{"formula": "bare Al(111)", "case": "intact adsorbed CF2, coverage 0.91 per nm²", "xc": "r2SCAN on r2SCAN+rVV10 geometries", "remark": "at best metastable, as a reacted form is lower", "work function after adsorption [eV]": 4.54}
{"formula": "rock-salt TaC", "sg": "Fm-3m", "case": "V_{Ta}-Au_{Ta} complex, in the lowest form on its migration path", "xc": "RPBE", "remark": "a rival form or path lies close; not checked against measurements", "minimum principal component of the elastic dipole tensor (positive = expansive) [eV]": 6.0, "intermediate eigenvalue of the elastic dipole tensor (positive for lattice expansion) [eV]": 8.3, "largest principal value of the elastic dipole tensor (positive for lattice expansion) [eV]": 19.3}
{"formula": "OH-functionalized 4H-SiC(0001) with one group per top-layer Si atom", "case": "band of the O-H stretch of hydrogen-bonded OH bonded to Hf and Si (one mode per cell) at the reacting site after the step O-H* + HfCl4 → O-HfCl3* + HCl, 1.0 nm² cell", "xc": "r2SCAN+rVV10", "remark": "an idealized termination; the product may have lower forms", "⟨d⟩ of the stretching bonds [Å]": 0.980, "Cartesian harmonic force constant k coupling the two atoms along their bond [eV/Å²]": 41.9, "HB length (H...O) [Å]": 2.14}
{"formula": "H2O adsorbed on Ni-terminated δ-Ni2Si(100) (axes b < a < c) precovered with 15.3 Si per nm²", "case": "1.05 nm² cell", "xc": "rev-vdW-DF2", "remark": "this method missed its lab check on clean surfaces", "adsorption energy (negative values indicate binding) [eV]": -0.48, "shift in adsorption energy vs. the clean surface (positive if weaker) [eV]": 0.18}
{"formula": "bond scission in Rh(CH2CHCH2)(CO)2* to give Rh(CO)2* and CH2CHCH2* on Rh(211) with a pre-existing NH adlayer of density 7.5 nm⁻²", "case": "1.07 nm² cell", "xc": "RPBE//rev-vdW-DF2", "remark": "the layer rearranges into a higher form than its reference, and a lower one may exist", "barrier height from the adsorbed reactant to the transition state [eV]": 0.31, "E_TS relative to the gas-phase reactant [eV]": 0.30}
{"formula": "α-In2Se3-type monolayer GaInTe3 (Te-Ga-Te-In-Te, bottom to top)", "case": "relaxed from a polar start, fourfold metal below and sixfold above", "xc": "r2SCAN meta-GGA", "remark": "not checked against measurements", "lattice constant [Å]": 4.250, "height difference h between the uppermost and lowermost atomic planes [Å]": 7.06, "height of the middle anion above the metals' mean [Å]": 0.358, "2D electric polarization along the upward surface normal [pC/m]": -8.72, "out-of-plane electrostatic potential difference Δφ, vacuum above minus below [V]": -0.984}
{"formula": "diffusion of the pair of substitutional Ni and a vacancy on Cu sites along the (211) twin boundary in θ-CuAl2", "xc": "RPBE", "remark": "not checked against measurements", "E_segr vs the same defect in bulk CuAl2 (<0 = bound) [eV]": -0.45}
{"formula": "low-cristobalite SiO2(101) (single-silanol coverage: 4.9 nm⁻²)", "case": "band of the scissor of CH2 bonded to C and Zn (one mode per cell) at the reacting site after the step Hf-O-H* + ZnEt2 → Hf-O-ZnEt* + C2H6 (earlier: HfCl4 binds at O-H and loses Cl as HCl, then H2O replaces the grafted group's Cl with OH, releasing HCl (three times)), 1.6 nm² cell", "xc": "r2SCAN+rVV10", "remark": "not checked against measurements; the product may have lower forms", "out-of-plane IR intensity per cell [km/mol]": 0.6}